According to TASK on r2SCAN+rVV10 geometries, 2H-WS2 (P63/mmc) with Br on 2.08% of the S sites (7.7×10²⁰ cm⁻³) (bulk layered crystal, periodic array of neutral dopants, at the undoped r2SCAN+rVV10 lattice, no spin-orbit coupling) (remark: not checked against measurements; its carriers are neither clearly free nor bound) has a ΔE_V on doping (host-core aligned) of -0.029 eV, a fraction of spectral weight preserved at the valence band edge of 99 %, a Br character at the top of the valence band of 0.2 % and a minority-minus-majority spin splitting of the valence band maximum (VBM) of 0.021 eV. According to LAK on r2SCAN geometries, InP (F-43m) with a substitutional tin concentration of 1.2×10²¹ cm⁻³ (6.25% of the indium sublattice) (periodic doping, neutral charge state, lattice vectors held at pristine r2SCAN+rVV10 values, SOC off) (remark: not checked against measurements; its carriers are neither clearly free nor bound) has a ΔE_V on doping (host-core aligned) of -0.052 eV, a fraction of spectral weight preserved at the valence band edge of 99 %, a Sn character at the top of the valence band of 1.1 %, a minority-minus-majority spin splitting of the valence band maximum (VBM) of 0.026 eV, a CBM energy of the doped crystal relative to the pristine CBM, after alignment at the host cores of -0.197 eV and a spectral weight retained by the conduction band edge of 85 %. According to r2SCAN meta-GGA, SiGe (F-43m) with C on 3.12% of the Ge sites (7.3×10²⁰ cm⁻³) (ordered alloy, periodic array of neutral dopants, at the undoped r2SCAN lattice, no spin-orbit coupling) (remark: not checked against measurements) has a ΔE_V on doping (host-core aligned) of -0.016 eV, a fraction of spectral weight preserved at the valence band edge of 96 %, a C character at the top of the valence band of 1.2 %, a CBM energy of the doped crystal relative to the pristine CBM, after alignment at the host cores of -0.043 eV, a spectral weight retained by the conduction band edge of 88 % and an atom-projected weight of C at the conduction band edge E_C of 1.8 %. According to LAK on r2SCAN geometries, Mg-doped GaN (P63mc, 2.78% of Ga sites substituted, 1.2×10²¹ cm⁻³) (neutral dopants in a periodic supercell, undoped r2SCAN lattice parameters, without SOC) (remark: not checked against measurements) has a ΔE_V on doping (host-core aligned) of 0.063 eV, a fraction of spectral weight preserved at the valence band edge of 93 %, a Mg character at the top of the valence band of 0.5 %, a CBM energy of the doped crystal relative to the pristine CBM, after alignment at the host cores of 0.095 eV, a spectral weight retained by the conduction band edge of 99 % and an atom-projected weight of Mg at the conduction band edge E_C of 0.2 %.